compound & symmetry & system & method & remark & ⁶⁷Zn quadrupolar coupling constant C$_{Q}$ [MHz] & quadrupole asymmetry parameter & local spin population from Voronoi analysis [electrons] & net s-electron spin within the atom's projector augmented-wave sphere [electrons] & p-projected spin magnetization within the atom's PAW sphere [electrons] \\
\hline
wurtzite ZnO & P63mc & Sn on Zn's site, charge +1, spin 1/2, about C3v symmetry, nucleus: Zn with 4 O at 1.95 to 2.04 Å, 3.31 Å from the atom with the most spin, mean of 3 alike & DFT-HSE06 & probably depends on the cell's size & 14.6 & 0.09 & 0.010 & 0.004 & 0.001 \\